Simulation summary

HSE06 gives V$_{O}$-Sr$_{Hf}$ in baddeleyite-type HfO$_{2}$ (on the O site with 3 Hf neighbours at a mean 2.08 Å, net spin 1 μB at charge -1 and 0 μB at charge -2) (remark: the host also self-traps holes; such energies were too low in their lab check) a vertical emission energy for radiative capture of a hole by the defect in charge state -2 of 3.94 eV. PBEsol predicts that the band of the antisymmetric Ti-Cl stretch of Cl bonded to Ti (mixed with the bend of OH bonded to Hf and Ti; Hf-O stretch of OH bonded to Hf and Ti; the higher in wavenumber of 2 such; one mode per cell) at the reacting site after the step Hf-O-H* + TiCl4 → Hf-O-TiCl3* + HCl (earlier: HfCl4 binds at O-H and loses Cl as HCl, then H2O replaces the grafted group's Cl with OH, releasing HCl (three times)) on α-cristobalite SiO2(101) with 4.9 single silanols per nm² (1.6 nm² cell) (remark: the product may have lower forms) has a mean length of the bonds involved in the stretch of 2.208 Å.